At the r²SCAN+rVV10 level, a free-standing slab model of the (011) surface of polar orthorhombic Pmn2_1 HfO₂ containing 5 cation layers (indexed on a 3.4 × 5.1 × 3.8 Å cell, at -1.5% biaxial strain, bare, faces named by its polarization as cut) (remark: this method missed its lab check; the film left that phase as it relaxed, and what it became depends on the search) shows an expansion (+) or contraction (−) of the 1–2 cation layer spacing relative to bulk (numbering starts at the face the polarization points toward) of 3.3 %, an expansion (+) or contraction (−) of the 2–3 cation layer spacing relative to bulk (numbering starts at the face the polarization points toward) of 3.5 %, an expansion (+) or contraction (−) of the 3–4 cation layer spacing relative to bulk (numbering starts at the face the polarization points toward) of 3.5 % and an expansion (+) or contraction (−) of the 4–5 cation layer spacing relative to bulk (numbering starts at the face the polarization points toward) of 3.3 %.